Simulation summary

trigonal cesium zinc bismuth fluoride CsZnBiF6 (space group P312) by HSE06 => calculated energy band gap 5.87 eV
orthorhombic palladium silicide Pd4Si (space group Cmmm) by HSE03 => calculated energy band gap 0.00 eV
orthorhombic GaNaSSe (space group I212121) by LDA => calculated energy band gap 2.12 eV
tetragonal intermetallic Ag2ZnGa (space group I-4m2) by HSE03 => calculated energy band gap 0.00 eV
monoclinic ordered CdSiP0.5Sb1.5 (space group C2) by HSE06 => calculated energy band gap 1.08 eV
monoclinic cesium potassium gold phosphide CsKAuP (space group P21/m), at 2 GPa by RS-DDH => calculated energy band gap 1.57 eV
orthorhombic CN2Zr3 (space group Immm) by HSE12s => calculated energy band gap 0.00 eV
KIF (space group I4/mmm) by LDA => calculated energy band gap 0.98 eV
monoclinic sodium zirconium oxide Na2ZrO3 (space group C2/c), on the lattice of Na2TiO3 by PBEsol => calculated energy band gap 3.93 eV
tetragonal magnesium gallium silicide MgGa2Si2 (space group I4/mmm) by HSE06 => calculated energy band gap 0.00 eV
1T-PdSe2, +0.75% shear strain between [0001] and [1-100] by HSE06 => calculated energy band gap 0.00 eV [measured: unstrained PdSe2 (Pbca): band gap = 0.4 eV (thermal gap)]
monoclinic lanthanum hafnium zirconium oxide La2HfZrO7 (space group Cm) by r2SCANh => calculated energy band gap 5.38 eV